Simulation summary

| formula | space group | case | functional | mean NN distance [Å] | film thickness t from the outermost nuclear positions [Å] | shortest interatomic contact [Å] |
|---|---|---|---|---|---|---|
| cubic cobalt metal (111) | No. 225 | film thickness 10.1 Å | PBE | 2.447 | 8.039 | 2.437 |